Computed values

When a free-standing (100) film of 6 cation layers cut from cubic (fluorite, Fm-3m) CeO2 (with 1 HF taken up on each face per 29 Å² cell) is calculated with r2SCAN+rVV10 (remark: not checked against measurements), the mean cation Bader charge QB in cation layer 1 from the surface, averaged over the upper and lower faces is 2.39 e, the mean cation Bader charge QB in cation layer 2 from the surface, averaged over the upper and lower faces is 2.38 e and the mean cation Bader charge QB in cation layer 3 from the surface, averaged over the upper and lower faces is 2.38 e. When a substrate-free Hf0.5Zr0.5O2 film 8 cation layers thick, cut parallel to the (101) plane of the non-polar Pbcn crystal (2 H2O adsorbed on each side of the slab per 41 Å² cell, Hf and Zr on alternating planes, indexed to a 4.9 × 5.7 × 5.2 Å bulk cell) is calculated with r2SCAN+rVV10 (remark: not checked against measurements; it may have no barrier to the lower form; sensitive to the arrangement of H; only metastable), the interlayer relaxation between cation layers 1 and 2 relative to the bulk (numbered from the surface with the higher vacuum level) is -11.2 %, the interlayer relaxation between cation layers 2 and 3 relative to the bulk (numbered from the surface with the higher vacuum level) is 6.1 %, the interlayer relaxation between cation layers 3 and 4 relative to the bulk (numbered from the surface with the higher vacuum level) is -2.7 %, the interlayer relaxation between cation layers 4 and 5 relative to the bulk (numbered from the surface with the higher vacuum level) is 0.9 %, the interlayer relaxation between cation layers 5 and 6 relative to the bulk (numbered from the surface with the higher vacuum level) is -2.0 % and the interlayer relaxation between cation layers 6 and 7 relative to the bulk (numbered from the surface with the higher vacuum level) is 4.6 %. When the etch step *Zr + *OH + HCl(g) → *Zr-Cl + H2O(g) (HCl turning OH into H2O; once the site has reacted with 1 HCl) on ZrO2(001) (monoclinic, clean surface) (supercell cross-section 1.07 nm²) is calculated with HSE06-D3(BJ)//r2SCAN+rVV10 (remark: not checked against measurements; a higher saddle may lie on the way; a lower path may exist; includes a rearrangement after desorption; the reference surface relaxed to a lower form; the surface is metastable, as it has a lower form), the overall energy barrier (largest increase from any state to a subsequent one, including desorption) is 0.51 eV. We ran PBEsol at r2SCAN's lattice on a zirconium–silicon defect pair (Zr(Y)–Si(Y)) in cubic Y2O3 (charge -2, C1 symmetry, local vibrational mode: the only one found about its light atoms, mainly a stretch of O-Si) (remark: its lab check passed, but had no case like this) and found that its harmonic frequency ω is 636 cm-1. When an ordered monolayer of the thiol C8H18S (R-SH → RS* + ½ H2, R = octyl) on clean Ta-terminated θ-TaN(0001) (surface density 3.84 molecules per nm², 2 in each cell) is calculated with r2SCAN+rVV10 on rev-vdW-DF2 geometries (remark: not checked against measurements), the work function of the surface without the monolayer is 5.24 eV. We ran ωB97X-D3(BJ) on the gas-phase protolysis Si(CH3)2(N(CH3)2)(NH2) + NH3 → Si(CH3)(N(CH3)2)(NH2)2 + CH4 and found that its entropy of activation at 298 K and 1 bar (singlet pathway, from separated reactants) is -169.3 J/(mol K) and its ΔZPE‡ (singlet, relative to separated reactants) is 0.7 kJ mol⁻¹. We ran r2SCAN with semicore states on an O atom (bonded to 3 In and 1 Zn at 2.04 to 2.34 Å) in amorphous In-Zn-O with In:Zn = 5:1 (quenched structure 5, no defects) (remark: such values missed their lab check; a learned potential made the glass; the sign means little, as η is near 1) and found that its oxygen-17 quadrupolar coupling C_Q is 2.54 MHz. We ran RPBE on Mg substituting for Al at the Σ5 (310)[001] symmetric tilt grain boundary in θ-CuAl2 (one solute atom per 0.91 nm²) (remark: not checked against measurements) and found that its change in ideal work of separation per segregant atom, Rice-Wang thermodynamic model, segregant at its most favourable site on either fracture surface (negative if embrittling) is 0.06 eV. We ran r2SCAN on HSE06 geometries on Mg on Ge's site in diamond-cubic Ge (Fd-3m) (at the measured lattice, charge -1, spin 1/2, about Cs symmetry, nucleus: Mg with 4 Ge at 2.51 to 2.57 Å, part of the defect, 2.57 Å from the atom with the most spin) (remark: not fully relaxed; probably depends on the cell's size; sensitive to the k-mesh; the isotropic part lacks core polarization) and found that its isotropic part of the ²⁵Mg hyperfine tensor is -0.61 MHz and its anisotropic ²⁵Mg hyperfine coupling constant b (A∥ = a + 2b) is -1.80 MHz. When helium hopping between interstitial positions in TiAlN2 (I41/amd, No. 141) is calculated with r2SCAN (remark: not checked against measurements), the migration barrier for 3D diffusion without ZPE correction is 0.35 eV and the migration energy for three-dimensional diffusion including zero-point energy is 0.32 eV. When Hf(NMe2)4 adsorbed on bare rutile GeO2(110) (coverage 0.93 per nm², reacted: split into HfC6H18N3 (on Ge and O) and C2H6N (on Ge), 1 Hf-N bond opened) is calculated with r2SCAN+rVV10 (remark: not checked against measurements; depends on the slab's thickness; other products may be lower), the reactive adsorption energy relative to the gas-phase molecule (negative = exothermic) is -4.62 eV. We ran r2SCAN+rVV10 on a surface O atom (bonded to H and Si, and to Ga of the adsorbate; 0.1 Å above the adsorbate-free surface's top heavy atom) beside intact adsorbed Ga(tBu)3 on α-cristobalite SiO2(101) with 4.9 single silanols per nm² (coverage 0.61 per nm²) and found that its bond distance R(O–H) is 0.97 Å, its bond distance R(O–Si) is 1.64 Å and its O–Ga bond length to the adsorbate is 2.25 Å. We ran LAK on r2SCAN geometries on an O atom (bonded to 4 In at 2.07 to 2.27 Å) in amorphous In-Zn oxide (In:Zn = 2:1) (defect-free, quenched sample 3) (remark: such values missed their lab check; a learned potential made the glass) and found that its oxygen-17 quadrupolar coupling C_Q is -2.33 MHz. We ran r2SCAN on an O atom (bonded to 1 In and 2 Ga; 2.67 Å from the defect) (the lower in coupling of 2 such) at interstitial H (charge +1; as a hydroxyl; nearest metals Ga at 2.4 Å, Ga at 2.5 Å, In at 2.5 Å, Ga at 2.7 Å and Ga at 3.3 Å) in amorphous In-Ga oxide (In:Ga = 1:5) (remark: such values missed their lab check; a learned potential made the glass) and found that its oxygen-17 quadrupolar coupling C_Q is 5.99 MHz and its EFG tensor asymmetry is 0.57. We ran HSE06 on an oxygen–titanium defect pair (O(i)–Ti(Si)) in 4H-SiC (P63mc, No. 186) (4H polytype, charge -1, spin 1/2, on the quasi-cubic site of Si, about Cs symmetry, nucleus: Si with 4 C at 1.87 to 1.89 Å, 5.21 Å from the atom with the most spin) (remark: this charge is never the stable one; sensitive to the k-mesh) and found that its atomic spin population (Voronoi partitioning) is 0.006 electrons, its spin-up minus spin-down s occupation in the atom's PAW sphere is 0.001 electrons, its p-projected spin magnetization within the atom's PAW sphere is 0.001 electrons and its Nd↑ − Nd↓ in the atom's PAW sphere is 0.001 electrons. When antipolar Pbca Hf0.5Zr0.5O2 co-doped with 6.25% La on the cation sublattice and 3.12% Cl on the anion sublattice (zero stress, one Hf15Zr15La2O62Cl2 special quasirandom structure (SQS)) is calculated with HSE06 on r2SCAN+rVV10 geometries (remark: not checked against measurements), the calculated VBM–CBM gap (counting any defect levels) is 5.22 eV. We ran r2SCAN+rVV10 on the etch step (*Si)2(*SiH)Si• + NF3(g) → (*Si)2(*SiH)SiF + NF2(g) (the dangling bond taking F from NF3) on Si(100)-(2×1), with one H on each dimer atom (1.18 nm² cell) and found that its zero-point energy term ΔZPE in the reaction barrier from the adsorbed state is -0.04 eV, its change in zero-point energy from the separated reactants to the transition state is -0.03 eV, its ΔE_ZPE of adsorption into the pre-reaction state is 0.01 eV and its zero-point correction ΔE_ZPE to the energy of reaction from isolated reactants to isolated products is -0.04 eV. When tetragonal (P42/nmc) ZrO2 with Ga on 12.5% of the cation sites and compensating vacancies on 3.12% of the O sites (clamped to the polar phase's (001) plane at -2% biaxial strain, in its own lowest orientation, one quasi-random Zr28Ga4O62 cell) is calculated with PBEsol (remark: the same calculation in r2SCAN+rVV10 missed its lab check; the tetragonal cell is distorted, and is tetragonal only on average), the E_rel (reference: monoclinic film) is 0.9 meV per formula unit. We ran HSE06 ΔSCF on r2SCAN+rVV10 geometries on a C atom (bonded to 2 H, C and Ru) of intact adsorbed RuCpEt(CO)2 on hydroxylated m-HfO2(-111) with terminal and bridging OH coverages of 2.3 and 2.3 nm⁻² (adsorption density 0.76 nm⁻²) (remark: its lab check passed, but had no case like this) and found that its C 1s binding energy (referenced to the vacuum level of the adsorbate-free surface, calibrated to one measured line) is 289.18 eV. We ran PBEsol on r2SCAN geometries on hafnium diffusion by exchange with a vacancy in PtAl2 (Fm-3m, No. 225) (replacing aluminum, with an aluminum-site vacancy as its partner) (remark: not checked against measurements) and found that its vacancy–solute binding energy, positive for attraction is 0.19 eV. When AlN with dual cation substitution by Mg (16.7%) and Si (16.7%) in the layered-hexagonal (h-BN-type) phase, layers held planar (Al32Mg8Si8N48 SQS supercell, one configuration, coherent with wurtzite (0001) at 0% biaxial strain) is calculated with r2SCAN+rVV10, the average QTAIM atomic charge of Al is 2.52 e, the average QTAIM atomic charge of Mg is 1.70 e, the average QTAIM atomic charge of Si is 3.17 e and the average QTAIM atomic charge of N is -2.50 e. When the reaction Ru(chd)(CO)3* → Ru(chd)(CO)2* + CO* on Al/Ru-terminated RuAl(110) (chd: 1,3-cyclohexadiene) is calculated with harmonic transition-state theory on optB88-vdW//rev-vdW-DF2 (remark: the same calculation in rev-vdW-DF2 missed its lab check on barriers; the barrier may be too low, as DFT didn't follow the whole path), the lg(k_fwd/s⁻¹) at 200 °C is 10.7, the lg(k_fwd/s⁻¹) at 300 °C is 11.2, the lg(k_fwd/s⁻¹) at 400 °C is 11.4, the log10(k_rev/s⁻¹) at 300 °C, per site at unit coverages is 1.7 and the log10 of the reaction probability per incident gas molecule at 300 °C is 0.0. We ran rev-vdW-DF2 on an ordered monolayer of the thiol C10H5F17S (R-SH → RS* + ½ H2, R = 1H,1H,2H,2H-perfluorodecyl) on pristine Ir(111) (surface density 2.62 molecules per nm², 1 in each cell) (remark: this kind of calculation missed its lab check; such tilts were far too large) and found that its tail tilt angle θ from the surface normal is 50 deg. We ran r2SCAN on an O atom (bonded to 3 Ga; 2.69 Å from the defect) at an O vacancy (charge +2; the missing O was bonded to 3 Ga; nearest metals Ga at 2.1 Å, Ga at 2.1 Å, Ga at 2.6 Å, Ga at 2.8 Å and Zn at 2.9 Å) in amorphous Ga-Zn-O with Ga:Zn = 2:1 (remark: such values missed their lab check; a learned potential made the glass) and found that its oxygen-17 quadrupolar coupling C_Q is 6.28 MHz and its EFG tensor asymmetry is 0.44.